Calculated properties

the gas-phase dissociation HfEt(NMe2)3 → Hf(NMe2)3 + C2H5 was studied in r²SCAN-D4//ωB97X-D3(BJ) (remark: not checked against measurements), where its bond dissociation energy D_0 equals 2.94 eV.

A surface Hf atom (bonded to 6 O, and to O of the adsorbate; 1.9 Å below the adsorbate-free surface's top heavy atom; one of 2 alike) beside intact adsorbed CoCp(CO)2 on hydroxylated monoclinic HfO2(-111) surface (2.3 terminal OH/nm², 2.3 bridging OH/nm²) (surface coverage 0.76 nm⁻²) was studied in r²SCAN+rVV10 (remark: a bond of the surface opens), where its minimum Hf–O bond length equals 2.02 Å, its longest Hf–O bond equals 2.25 Å and its surface–adsorbate Hf–O bond length equals 2.43 Å.